Ca$_3$AgIn$_2$(110) (P4/mmm, No. 123) (slab thickness = 13.1 Å) was studied in hybrid DFT (HSE06), where its vacuum work function equals 3.2 eV.

Mg$_4$Ag$_5$Sn(110) (P4/mmm, No. 123) (slab thickness = 4.8 Å) was studied in DFT (r2SCAN), where its vacuum work function equals 3.9 eV.

Hf$_2$PdSi$_2$(100) (C2/m, No. 12) (slab thickness = 13.4 Å) was studied in hybrid DFT (HSE06), where its vacuum work function equals 4.1 eV.

Within MS-PBEl, the (001) surface of SrCaAg (C2/m) (21.7 Å film) is found to have a vacuum work function of 2.7 eV.

A slab model of the (001) surface of Y$_2$Pt$_6$Al (about 12 Å thick, orientation given in the ordered crystal's axes, with gold in place of the outermost platinum) was studied in hybrid DFT (HSE06), where its vacuum work function equals 4.6 eV.

Within vdW-DF2, SrAg$_2$GeSi(100) (I4mm, No. 107) (slab thickness = 4.4 Å) is found to have a vacuum work function of 3.7 eV.

Nb$_5$W$_3$(110) (P4/mmm, No. 123) (slab thickness = 11.4 Å) was studied in DFT (r2SCAN), where its vacuum work function equals 4.6 eV.

Within DFT (r2SCAN), BaRuZnP(100) (P4/nmm, No. 129) (slab thickness = 7.9 Å) is found to have a vacuum work function of 2.8 eV.

Within hybrid DFT (HSE06), the (100) surface of Y2AuSi2 (P4/mbm) (6.8 Å film) is found to have a vacuum work function of 3.2 eV.

Within BLYP, an Ag substitutional on Sn in a sheet of SnSe (substituted fraction x = 1/18) is found to have a vacuum work function of 4.1 eV.

Within HSEsol, a slab model of the (101) surface of RhSn$_2$ (~11 Å thick, outermost Sn replaced by Ga) is found to have a vacuum work function of 4.6 eV.

Within DFT (PBEsol), NbV$_2$Mo(110) (P4/mmm, No. 123) (slab thickness = 4.3 Å) is found to have a vacuum work function of 4.6 eV.

The (100) surface of YNbSi (P4/nmm) (13.9 Å film) was studied in hybrid DFT (HSE06), where its vacuum work function equals 3.8 eV.

The (110) surface of AuAg4Sn (Amm2) (7.7 Å film) was studied in hybrid DFT (HSE06) (remark: doubtful: the cells may differ in a second way, such as a distortion that only some of them made, so their differences needn't come from the stated change), where its vacuum work function equals 4.5 eV.

Within DFT (r2SCAN), LaNi$_2$SnP(100) (P4/nmm, No. 129) (slab thickness = 4.3 Å) is found to have a vacuum work function of 3.9 eV.

The (001) surface of HgCd2 (I4/mmm) (8.7 Å film) was studied in TASK, where its vacuum work function equals 3.5 eV.

Within hybrid DFT (HSE06), InSnSb(11$\bar{2}$0) (P6$_3$mc, No. 186) (slab thickness = 4.2 Å) is found to have a vacuum work function of 4.3 eV.

A freestanding sheet of Ti$_2$Sn$_3$Se$_{10}$ (C2/m, No. 12) (N = 2 layers) was studied in MS1, where its vacuum work function equals 5.9 eV.

The (110) surface of BaCuGa2 (Cmcm) (7.8 Å film) was studied in HSE12s, where its vacuum work function equals 3.9 eV.

The (010) surface of YPtAg (Cmcm) (4.8 Å film) was studied in DFT (r2SCAN), where its vacuum work function equals 2.6 eV.

Within r2SCAN-L, neutral antisite Ti on the Te sublattice in a sheet of ordered Zr$_{0.5}$Ti$_{0.5}$SeTe (supercell of 36 atoms) (remark: doubtful) is found to have a vacuum work function of 4.6 eV.

Within DFT (PBEsol), In$_3$AsSb$_2$(010) (C2/m, No. 12) (slab thickness = 8.9 Å) is found to have a vacuum work function of 4.3 eV.

HfRhAs(010) (Pnma, No. 62) (slab thickness = 7.8 Å) was studied in hybrid DFT (HSE06), where its vacuum work function equals 4.3 eV.

The (001) surface of MgCo4Ge6 (I-42m) (8.6 Å film) was studied in DFT (r2SCAN), where its vacuum work function equals 5.0 eV.

Within hybrid DFT (HSE06), Sc$_5$Au$_4$In(101) (P4/mmm, No. 123) (slab thickness = 13.2 Å) is found to have a vacuum work function of 3.6 eV.

PdCo$_2$Ge$_2$(100) (P4/mbm, No. 127) (slab thickness = 13.6 Å) was studied in DFT-LDA, where its vacuum work function equals 4.9 eV.

Within DFT (r2SCAN), layered perovskite Sr$_2$RuO$_4$(001) (slab thickness = 12.7 Å) is found to have a vacuum work function of 2.5 eV.

Sr$_5$Ca$_2$(001) (C2/c, No. 15) (slab thickness = 15.9 Å) was studied in DFT (PBEsol), where its vacuum work function equals 2.6 eV.

Within DFT (r2SCAN), a slab model of the (110) surface of TiAu$_2$Al (with a thickness of about 9 Å) is found to have a vacuum work function of 4.4 eV.

Within TM, the (10-10) surface of Ba2Ag (P-3m1) (12.3 Å film) is found to have a vacuum work function of 2.3 eV.

Within DFT (PBEsol), ordered Mg$_{0.5}$Zn$_{2.5}$Hf$_2$(110) (P4/mmm, No. 123) (slab thickness = 4.6 Å) is found to have a vacuum work function of 4.0 eV.

Within hybrid DFT (HSE06), Sc$_2$Ti$_2$Sn$_2$N(001) (I4/mmm, No. 139) (slab thickness = 22.1 Å) is found to have a vacuum work function of 3.5 eV.